MS1 run on Al₇AsSb₆ (R3m) (remark: doubtful: it includes the strain energy of another functional's geometry) finished: formation energy = -0.27 eV per atom